Simulation summary

cubic BAs (F-43m), interstitial Mn | r²SCAN | minimum Mn–B interatomic distance in charge state +2 2.12 Å | minimum Mn–B interatomic distance in charge state +1 2.10 Å